Simulation summary

HSE06 on r2SCAN geometries predicts that the recoil ejection of F from the surface of F/Si(100) at a coverage of 5.1 nm⁻² (substrate initially bare with p(2×2) buckled dimers) (kick along the outward normal to the F atom, which has 1 F-Si bond to the surface and is outermost, 1.18 nm² cell at 0 K) (remark: the same calculation in r2SCAN missed its lab check on differences between elements' cohesive energies) has a frozen-atom removal energy (to take neutral F far away with every atom frozen) of 5.62 eV.